When tetragonal Co4SiP8 [I41/a] is calculated with DFT-PBE, the unit cell dimension a is 10.92 Å and the length of lattice vector c is 6.172 Å.